Simulation summary

According to DFT (LDA), ordered W0.25Mo0.75N [No. 156] ((0001) in-plane biaxial strain of -0.8%) has a near-Fermi-level density of states (DOS, window half-width ≈ 0.4 eV) of 0.381 states/eV per atom, an energy relative to the unstrained structure of 3.097 meV per atom and a half-trace of the in-plane stress tensor (compression negative) of -6.500 GPa. At the PBE+D3 level, CuPb4Se4S4 [No. 160] ((0001) in-plane biaxial strain of +1.2%) shows a near-Fermi-level density of states (DOS, window half-width ≈ 0.4 eV) of 0.483 states/eV per atom. According to DFT (PBE), NbWAl10 [P312] (+1.5% biaxial strain in the (0001) plane, other dimensions held) (remark: doubtful) has a near-Fermi-level density of states (DOS, window half-width ≈ 0.4 eV) of 0.319 states/eV per atom. According to DFT (r2SCAN), Mo3ReS8 [No. 187] has a near-Fermi-level density of states (DOS, window half-width ≈ 0.4 eV) of 0.245 states/eV per atom. At the optB88-vdW level, ZrPt2Si3 [Pmc21] shows a near-Fermi-level density of states (DOS, window half-width ≈ 0.4 eV) of 0.393 states/eV per atom. At the DFT (PBE) level, Sr3Ru2SnO9 [No. 123] ((110) in-plane biaxial strain of +2%) shows a near-Fermi-level density of states (DOS, window half-width ≈ 0.4 eV) of 0.324 states/eV per atom, a degree of spin polarisation around E_F of -19.72 %, a highest spin moment of any atom of 1.443 Bohr magnetons, an energy relative to the unstrained structure of 8.535 meV per atom and a half-trace of the in-plane stress tensor (compression negative) of 5.291 GPa. According to DFT (PBE), Ti5Cr2N7 [No. 12] (38% unlike-species pairs, C2/m ordering) has a near-Fermi-level density of states (DOS, window half-width ≈ 0.4 eV) of 0.424 states/eV per atom, a degree of spin polarisation around E_F of -5.95 % and a highest spin moment of any atom of 2.271 Bohr magnetons. According to DFT (LDA), WTiS3Se [Cm] has a near-Fermi-level density of states (DOS, window half-width ≈ 0.4 eV) of 0.546 states/eV per atom. At the LAK level, HfZrVRe3 [No. 186] ((0001) in-plane biaxial strain of +3%) shows a near-Fermi-level density of states (DOS, window half-width ≈ 0.4 eV) of 0.638 states/eV per atom. At the DFT (PBEsol) level, Cu3V2Sb4 [No. 194] (-2.25% [1-100] uniaxial strain, lateral dimensions fixed) shows a near-Fermi-level density of states (DOS, window half-width ≈ 0.4 eV) of 0.445 states/eV per atom, an energy relative to the unstrained structure of 6.440 meV per atom and a uniaxial tensile stress (negative in compression) of -5.011 GPa. At the DFT (PBE) level, ordered TiGe0.25Si1.75 [No. 5] (uniaxial strain ∥ [001]: -1.2%) shows a near-Fermi-level density of states (DOS, window half-width ≈ 0.4 eV) of 0.358 states/eV per atom, an energy relative to the unstrained structure of 2.426 meV per atom and a uniaxial tensile stress (negative in compression) of -4.466 GPa. At the DFT (PBEsol) level, Hf2ZrMoN4 [No. 187] (14% unlike-species pairs, P-6m2 ordering) shows a near-Fermi-level density of states (DOS, window half-width ≈ 0.4 eV) of 0.425 states/eV per atom and an energy relative to the ordered P3m1 structure of 2.890 meV per atom. According to DFT (PBEsol), HfNbN2 [No. 8] has a near-Fermi-level density of states (DOS, window half-width ≈ 0.4 eV) of 0.336 states/eV per atom. At the DFT (PBEsol) level, Ga3Al3N4As2 [Pmm2] (+2% uniaxial strain along [010]) shows a near-Fermi-level density of states (DOS, window half-width ≈ 0.4 eV) of 0.137 states/eV per atom, an energy relative to the unstrained structure of 1.432 meV per atom and a uniaxial tensile stress (negative in compression) of 1.773 GPa. According to optB88-vdW, AlB7N6As2 [No. 6] has a near-Fermi-level density of states (DOS, window half-width ≈ 0.4 eV) of 0.128 states/eV per atom. According to WC, Pd3Ni4Ge4Si [No. 107] ((001) in-plane biaxial strain of -1%) has a near-Fermi-level density of states (DOS, window half-width ≈ 0.4 eV) of 0.426 states/eV per atom, an energy relative to the unstrained structure of 2.445 meV per atom and a half-trace of the in-plane stress tensor (compression negative) of -2.763 GPa. According to DFT (LDA), Ta3Mo3C4 [No. 156] ((0001) in-plane biaxial strain of +1.6%) has a near-Fermi-level density of states (DOS, window half-width ≈ 0.4 eV) of 0.479 states/eV per atom. At the DFT (PBEsol) level, AuAsS [No. 62] shows a near-Fermi-level density of states (DOS, window half-width ≈ 0.4 eV) of 0.196 states/eV per atom. At the DFT (PBEsol) level, Ni2Si [Pnma] (+1.5% biaxial strain in the (001) plane) shows a near-Fermi-level density of states (DOS, window half-width ≈ 0.4 eV) of 0.417 states/eV per atom, an energy relative to the unstrained structure of 4.698 meV per atom and a half-trace of the in-plane stress tensor (compression negative) of 4.723 GPa. At the DFT (r2SCAN) level, Pb3CdSn2Se6 [No. 65] (same cell size and shape as Pb3CdSn2S6) (remark: doubtful) shows a near-Fermi-level density of states (DOS, window half-width ≈ 0.4 eV) of 0.060 states/eV per atom. According to DFT (PBE), KAgO [No. 160] has a near-Fermi-level density of states (DOS, window half-width ≈ 0.4 eV) of 0.315 states/eV per atom. According to DFT (PBE), Ni5Cu3In4 [No. 156] has a near-Fermi-level density of states (DOS, window half-width ≈ 0.4 eV) of 0.541 states/eV per atom. At the DFT (PBEsol) level, Al5InN4As2 [No. 8] (uniaxial strain ∥ [001]: -2.4%) shows a near-Fermi-level density of states (DOS, window half-width ≈ 0.4 eV) of 0.045 states/eV per atom, an energy relative to the unstrained structure of 2.982 meV per atom and a uniaxial tensile stress (negative in compression) of -2.750 GPa. At the DFT (LDA) level, La2Zn17 [No. 166] shows a near-Fermi-level density of states (DOS, window half-width ≈ 0.4 eV) of 0.261 states/eV per atom. According to DFT (PBE), NaSnS2 [No. 74] has a near-Fermi-level density of states (DOS, window half-width ≈ 0.4 eV) of 0.257 states/eV per atom. According to DFT (r2SCAN), NbSn2 [No. 70] (uniaxial strain ∥ [001]: +2.4%) has a near-Fermi-level density of states (DOS, window half-width ≈ 0.4 eV) of 0.489 states/eV per atom. At the DFT (LDA) level, Ba2LaFe3O9 [No. 164] shows a near-Fermi-level density of states (DOS, window half-width ≈ 0.4 eV) of 0.340 states/eV per atom, a degree of spin polarisation around E_F of -48.77 % and a highest spin moment of any atom of 2.588 Bohr magnetons. According to DFT (r2SCAN), Mn2Fe3Ni7 [No. 69] ((001) in-plane biaxial strain of -1%) has a near-Fermi-level density of states (DOS, window half-width ≈ 0.4 eV) of 0.632 states/eV per atom, a degree of spin polarisation around E_F of -49.73 % and a highest spin moment of any atom of 3.327 Bohr magnetons. At the DFT (PBEsol) level, rutile vanadium dioxide (magnetic ordering: ferromagnetic) shows a near-Fermi-level density of states (DOS, window half-width ≈ 0.4 eV) of 0.538 states/eV per atom, a degree of spin polarisation around E_F of 71.36 % and a highest spin moment of any atom of 1.015 Bohr magnetons. At the DFT (PBEsol) level, HfZrTi2Nb2N6 [No. 156] (+2.4% (0001) biaxial strain, out-of-plane dimension fixed) shows a near-Fermi-level density of states (DOS, window half-width ≈ 0.4 eV) of 0.417 states/eV per atom and a half-trace of the in-plane stress tensor (compression negative) of 14.23 GPa. At the DFT (PBEsol) level, FeNiB2 [Pmc21] shows a near-Fermi-level density of states (DOS, window half-width ≈ 0.4 eV) of 0.403 states/eV per atom and an energy relative to the ordered Pmn21 structure of 0.390 meV per atom. According to DFT (PBEsol), LiFe6Ga4 [No. 166] has a near-Fermi-level density of states (DOS, window half-width ≈ 0.4 eV) of 0.580 states/eV per atom, a degree of spin polarisation around E_F of -32.60 % and a highest spin moment of any atom of 1.970 Bohr magnetons.